Simulation summary

r2SCAN meta-GGA predicts that Fe₆AlGaB (P6̄, no. 174) has an atomic volume of 11.5 Å^3/atom.
r2SCAN meta-GGA gives the (100) surface of CuClI (P-1) (12.0 Å film) (remark: doubtful: it includes the strain energy of another functional's geometry) a γ_surf of 0.28 J/m2.
r2SCAN meta-GGA predicts that a (001)-oriented film of Hf₂Zn₃ (~8 Å thick, outermost Zn replaced by Hg) has a density of states within about 0.2 eV of the Fermi energy of 0.775 states/eV per atom.
r2SCAN meta-GGA predicts that a neutral silicon-site vacancy (site 1 of 7) in Sn₂Ge₃Si₇ (Pm, no. 6) (24-atom supercell, referenced to the pure elements) (remark: doubtful) has a defect formation energy of 2.17 eV.
DFT (PBEsol) predicts that the (110) surface of Sc8PdCu2 (C2/m) (8.9 Å film) has a workfunction of 3.15 eV.
BEEF-vdW gives iron substituting for mercury in cinnabar HgTe (substitution level 1/12) a net μ_spin per cell of 4 μB and a largest local magnetic moment (spin contribution) of 3.208 μB.
revTPSS predicts that Ba₃As₂Bi (P6̄2m, no. 189) (remark: doubtful: the gap is so narrow that the bands may be crossed or inverted) has a calculated VBM–CBM gap of 0.12 eV.
DFT (PBEsol) gives LaCoBC (P4/nmm, no. 129) (remark: without LO-TO splitting) a maximum zone-center phonon frequency (no LO-TO splitting) of 936 cm-1.
DFT (PBEsol) gives a neutral lithium-site vacancy in a sheet of LiH₂N (48-atom host supercell) (remark: doubtful: the moment doesn't fit the electron count, so bands are partly filled on this k-mesh) a net μ_spin per cell of 0.667 μB and a largest local magnetic moment (spin contribution) of 0.032 μB.
DFT (PBEsol) predicts that selenium substituting for vanadium in orthorhombic InVO₄ (substitution level 1/6) has a substitution energy E_sub of 7.14 eV.
vdW-DF3-opt2 gives a (110)-oriented SrCa₂Al surface (P4/mmm, no. 123) (thickness t = 8.0 Å) a workfunction of 3.07 eV.
DFT (PBEsol) gives the (110) surface of Mg2ZnN2 (I4/mmm) (6.6 Å film) a calculated VBM–CBM gap of 0.93 eV.
r2SCAN meta-GGA gives RbKAgP (P2₁/m, no. 11) an a-axis lattice constant of 6.272 angstrom, a unit-cell edge length b of 6.012 angstrom and a c-axis lattice parameter of 6.510 angstrom.
DFT (PBEsol) predicts that a (112̄0)-oriented SmTlTe₂ surface (R3̄m, no. 166) (thickness t = 4.5 Å) has a total magnetic moment per atom of 1.29 μB per atom.
r2SCAN meta-GGA gives Pt₃Ag₂ (R3̄m, no. 166) a ΔEf of -0.04 eV/atom.
r2SCAN meta-GGA gives Sb substituting for Rh in MgRhF6 (R-3) (1 in 4) (remark: doubtful) a substitution energy E_sub of -4.59 eV.
r2SCAN-L predicts that a neutral lanthanum-site vacancy in LaRuIn₅ (P4/mmm, no. 123) (28-atom host supercell) has a density of states within about 0.4 eV of the Fermi energy of 0.555 states/eV per atom.
r2SCAN meta-GGA predicts that Ni substituting for Pd (10-fold site) in a sheet of Pd5SnSe2 (1 in 20) has a workfunction of 5.01 eV.
DFT-LDA gives a neutral gallium antisite on the tantalum site (3-fold site) in Ta₅GaB₂ (Fmmm, no. 69) (32-atom supercell, referenced to the pure elements) (remark: doubtful: it includes the strain energy of another functional's geometry) a defect formation energy of 2.33 eV.
optB88-vdW gives gallium substituting for silicon (site 5 of 5) in ordered Si₀.₅Ge₀.₁Sn₀.₄ (C2, no. 5) (substitution level 1/15) (remark: doubtful: it includes the strain energy of another functional's geometry) a substitution energy E_sub of -0.08 eV.
r2SCAN meta-GGA predicts that a (111)-oriented film of DyAl₃ (~7 Å thick, outermost Dy replaced by Li) (remark: doubtful) has a spin polarisation in the vicinity of the Fermi level of -58.01 %.
r2SCAN meta-GGA predicts that a neutral boron-site vacancy in CaLaPt₂Ni₆B₂ (P6/mmm, no. 191) (36-atom host supercell) has an average outward movement of the atoms coordinating the defect site of -0.006 angstrom and a maximum atomic displacement in the host lattice of 0.104 angstrom.
DFT (PBEsol) gives Lu₄As₂SbBi (P2/m, no. 10) a density of states within about 0.4 eV of the Fermi energy of 0.196 states/eV per atom.
r2SCAN+rVV10 predicts that a two-dimensional structure of CaBi₂O₄ (R3̄m, no. 166) (number of layers: 1) has an E_vac − E_CBM of 1.44 eV.
r2SCAN meta-GGA predicts that NaTbS2 (R-3m) has a largest local magnetic moment (spin contribution) of 5.942 μB.
r2SCAN meta-GGA predicts that Sr₂MgBiP (Cmc2₁, no. 36) has a mean nearest-neighbour (NN) distance of phosphorus for a coordination number of 2 of 2.622 angstrom.
DFT-LDA predicts that chlorine substituting for oxygen in Ba₂MgB₂O₆ (R3̄m, no. 166) (substitution level 1/24) has a net μ_spin per cell of 1 μB and a largest local magnetic moment (spin contribution) of 0.405 μB.
DFT (PBEsol) gives Au substituting for Pt (next to 5 Ag and 3 Pt) in Sr2Pt5Ag5 (Pmmm) (1 in 10) a density of states within about 0.4 eV of the Fermi energy of 0.376 states/eV per atom.
DFT-LDA gives a (100)-oriented V₃B₂ surface (P4/mbm, no. 127) (thickness t = 5.7 Å) a density of states within about 0.2 eV of the Fermi energy of 0.936 states/eV per atom.
r2SCAN meta-GGA gives HfMnIr2 (Fm-3m) an a-axis lattice constant of 6.331 angstrom.
PBEsol+DMFT gives a (010)-oriented Y₂CrMnO₆ surface (P2₁/c, no. 14) (thickness t = 8.5 Å) (remark: not the ground state) a maximum dynamically screened moment of a d shell in the paramagnetic state of 3.847 μB and a maximum instantaneous local moment of a d shell of 3.936 μB.
HSEsol predicts that Ca₅Mg (P6̄2m, no. 189) has a density of states within about 0.4 eV of the Fermi energy of 0.831 states/eV per atom.